Computed values

* MgZn₂O₃ (#10), neutral Zn monovacancy (site 3 of 3), supercell of 48 atoms: DFT-PBE (remark: doubtful: the moment doesn't fit the electron count, so bands are partly filled on this k-mesh) net μ_spin per cell 0.971 μB, largest local spin magnetic moment μ_spin 0.051 μB
* LaYCo₂O₆ (#155): DFT-PBE mean atomic volume 10.9 A^3/atom
* NbSnS4 (P2/m), sheet, 1 layer: optB88-vdW density of states within about 0.2 eV of the Fermi energy 0.473 states/eV per atom
* Al₃B₂P₂As₃ (#160), (112̄0)-oriented surface, slab thickness = 5.6 Å: DFT-PBE mean NN distance 2.153 Å, extent of the slab's atomic coordinates along the surface normal 4.592 Å, min. internuclear distance 1.805 Å
* FeCu (#123), (110)-oriented surface, slab thickness = 5.2 Å: MACE-MPA-0 (machine-learned potential) E_surf 1.73 J m⁻²
* MgCdB4H16 (Cmm2): DFT-r2SCAN hole eff. mass (directional harmonic avg.) 1.864 m0
* LaCuOSe (#129), (100)-oriented surface, slab thickness = 8.0 Å: r2SCAN+D4 calculated Eg 1.76 eV; vs experiment: bulk LaCuOSe (P4/nmm): band gap = 2.8 eV (direct)
* Mo2SeTe3 (Pm): PBE+D3(BJ) mean atomic volume 23.2 A^3/atom
* LiScS₂ (#166), (112̄0)-oriented surface, slab thickness = 3.7 Å: DFT-PBE mean NN distance 2.398 Å, extent of the slab's atomic coordinates along the surface normal 2.145 Å, min. internuclear distance 2.394 Å
* ordered W₀.₇₅Mo₀.₂₅Si₂ (#71), (010)-oriented surface, slab thickness = 3.9 Å: DFT-r2SCAN density of states within about 0.2 eV of the Fermi energy 1.033 states/eV per atom
* Nb₃MoS₄Se₄ (#6), neutral Se monovacancy (site 2 of 4), vs. pure elements, 24 atoms/cell: DFT (LDA) (remark: doubtful: it includes the strain energy of another functional's geometry) formation energy E_f 2.73 eV
* Fe₂Si (#164), (101̄0)-oriented surface, slab thickness = 13.6 Å: DFT-PBE density of states within about 0.2 eV of the Fermi energy 0.664 states/eV per atom, spin polarisation near the Fermi level 8.98 %, largest local spin magnetic moment μ_spin 2.541 μB
* α-Ga₂O₃ (#167), (0001)-oriented surface, slab thickness = 13.4 Å: DFT-PBEsol electron affinity χ 4.13 eV; vs experiment: Ga2O3 (β): electron affinity = 4 eV (bulk)
* TaMoSe4, sheet: DFT-PBEsol density of states within about 0.4 eV of the Fermi energy 0.560 states/eV per atom
* Cd2SSe (Pm), neutral S-on-Se antisite (site 4 of 4), 32-atom cell: DFT-PBE average outward displacement of the defect's nearest neighbors -0.084 Å, largest host-atom relaxation distance 0.098 Å
* Ba2LaCu2TaO8 (P4/mmm), neutral La-on-Ba antisite, 28-atom cell, from the pure elements: DFT-PBE formation energy E_f -1.63 eV
* ordered ZrSi₀.₅Ge₀.₅ (#47): DFT-PBE a-axis lattice constant 3.825 Å, lattice parameter b 3.962 Å, cell length c 4.984 Å, mass density 6.226 g/cm3, mean NN distance 2.754 Å, average distance from Zr to its 4 nearest neighbors 2.754 Å
* K₂CdSe₂O₆ (#166), Al incorporated on the Se sublattice, on 1 of 8 sublattice sites: DFT-r2SCAN net μ_spin per cell 1 μB, largest local spin magnetic moment μ_spin 0.274 μB
* Mo₃ReS₈ (#25): PBE+D3(BJ) formation energy from the elements -0.87 eV/atom
* CsCl-type ScRu, (110)-oriented surface, slab thickness = 9.0 Å: DFT-PBE density of states within about 0.2 eV of the Fermi energy 0.969 states/eV per atom
* CdSe, (110)-oriented film, approx. thickness 13 Å, Te instead of the outermost Se: HSE06@PBE calculated Eg 1.54 eV
* GeSi3 (C2), neutral Si vacancy (next to 4 Si), 24-atom cell: DFT-PBEsol average outward displacement of the defect's nearest neighbors -0.266 Å, largest host-atom relaxation distance 0.618 Å
* SnSb2Te4 (R-3m), sheet, 2 layers: DFT (LDA) cleavage energy Ecl 0.32 J m⁻²
* InGa2P2Sb (P3m1), (11-20) surface, 4.1 Å film: revPBE VBM depth below vacuum 5.13 eV